NdNi2Si (No. 63) was studied in r2SCAN, where its shear elastic modulus equals 42 GPa and its Young's modulus of elasticity equals 113 GPa.

Within r2SCAN, Sr24Ca7GeO32 (R3m) is found to have a cell volume per atom of 16 Å³ per atom.